First-principles data

Crystal & Space group & Case & Method & Remark & Defect formation energy [eV] \\
\hline
CdZn5 & P-6m2 & neutral Cd vacancy, 24-atom cell, Cd-rich & revPBE+D3(BJ) & doubtful: it includes the strain energy of another functional's geometry & 0.3 \\
tetragonal CuIn$_2$LiTe$_4$ & #82 & neutral point defect Li$_{Cu}$, (001) biaxial strain ε = +2%, 32-atom cell, relative to the pure elements & PET-MAD-S 1.6 (machine-learned potential) & - & -1.7 \\
trigonal SSe$_3$TaW & #156 & neutral point defect v$_{S}$, 24-atom supercell, referenced to the pure elements & r2SCAN+D3(BJ) & - & 4.1 \\
trigonal ordered Ge$_{0.625}$Si$_{0.375}$ & #156 & neutral point defect v$_{Ge}$ (site 5 of 5), supercell size: 32 atoms, chemical potential limit: Si-rich & DFT (LDA) & - & 3.2 \\
monoclinic AlO$_4$Ta & #13 & neutral point defect v$_{O}$ (next to 1 Al and 2 Ta), 24-atom supercell, referenced to the pure elements & DFT-PBEsol & - & 6.3 \\
tetragonal As$_2$KMg$_2$Na & #99 & neutral point defect v$_{K}$, 24-atom supercell, referenced to the pure elements & DFT-PBE & doubtful: it includes the strain energy of another functional's geometry & 1.8 \\
rhombohedral ordered In$_{1.5}$Al$_{0.5}$O$_3$ & #146 & neutral point defect v$_{In}$ (site 3 of 3), 40-atom supercell, referenced to the pure elements & DFT (LDA) & - & 8.9 \\
monoclinic Na$_2$NbO$_6$Ta & #5 & neutral point defect Nb$_{i}$, 30-atom supercell, referenced to the pure elements & DFT (r2SCAN) & - & 3.1 \\